[the study of adsorption in HSE06 (starting from r2SCAN's structures)] luzonite-type InGa3As4(100) slab: adsorption energy E_ads of CO calculated with the HSE06 hybrid functional = -0.05 eV
[HSEsol] rhombohedral PbSnTeSe (space group R3m): calculated E_g^dir = 0.32 eV, calculated band gap with SOC = 0.00 eV, volumetric mass density = 7.44 g/cm³, E_hull (compound itself excluded from the hull) = 30 meV atom⁻¹
[r2SCAN+rVV10] cubic Ba3BiO (barium bismuth oxide) (space group Pm-3m), (210) slab (remark: perhaps lowered by a distortion): surface formation energy = 0.52 J/m2
[r2SCAN] orthorhombic Pd3Bi2P (palladium bismuth phosphide) (space group Cmc2_1): volume per atom = 19.8 A^3/atom
[r2SCAN+rVV10] hcp Sc (space group P63/mmc), (11-20) surface: surface formation energy = 1.47 J/m2
[HSE06+D3] orthorhombic As4S3 (space group Pnma): calculated E_g^dir = 2.63 eV, calculated band gap with SOC = 2.52 eV, volumetric mass density = 3.92 g/cm³, E_hull (compound itself excluded from the hull) = 36 meV atom⁻¹ [measured: density = 3.6 g/cm³ (dimorphite, calculated from X-ray cell)]
[r2SCAN] orthorhombic Ga2O3 (gallium oxide) (space group Pbcn): volumetric mass density = 6.63 g/cm³, E_hull (compound itself excluded from the hull) = 77 meV atom⁻¹, energy of cohesion = 4.85 eV atom⁻¹ [measured: Ga2O3 (C2/m): cohesive energy = 4.94 eV per atom (heats of formation); Ga2O3 (alpha, R-3c): density = 6.44 g/cm³]
[r2SCAN] PtSnS (space group P213): volume per atom = 19.5 A^3/atom